Task: estimate the r²SCAN result for ScPtCuGa (F-43m).
Answer: ΔEf -0.8 eV per atom

Task: estimate the BEEF-vdW result for HfTaAl (P6_3/mmc).
Answer: ΔEf -0.2 eV per atom

Task: estimate the HSE06+D3(BJ) result for C6H6N2OS2 (P2_1) (remark: doubtful: it includes the strain energy of another functional's geometry).
Answer: ΔEf -0.1 eV per atom

Task: estimate the GGA-PBEsol result for Rh4NiFe5 (P3m1).
Answer: ΔEf 0.1 eV per atom

Task: estimate the DFT-LDA result for Hf2Al2C3 (C2/m) (remark: doubtful: it includes the strain energy of another functional's geometry).
Answer: ΔEf -0.4 eV per atom

Q: What does optPBE-vdW give for ScMnGe (P4/nmm)?
A: The ΔEf is -0.6 eV per atom.

Q: What does GGA-PBEsol give for Fe5Co2Ni (R3m)?
A: The ΔEf is 0.0 eV per atom.

Task: estimate the TM result for Hf8NiAu3 (P4/mmm) (remark: doubtful: it includes the strain energy of another functional's geometry).
Answer: ΔEf -0.4 eV per atom

Q: What does GGA-PBEsol give for FeNiPt6 (I4/mmm)?
A: The ΔEf is -0.1 eV per atom.

Q: What does PET-MAD-S 1.6+D3(BJ) (machine-learned potential) give for CsRbAu2SSe (Amm2)?
A: The ΔEf is -0.8 eV per atom.

Task: estimate the PET-MAD-S 1.6 (machine-learned potential) result for In4Ga2N3As3 (P-4m2).
Answer: ΔEf -0.1 eV per atom

Q: What does GGA-PBEsol give for Ga8As3Sb5 (P3m1)?
A: The ΔEf is -0.2 eV per atom.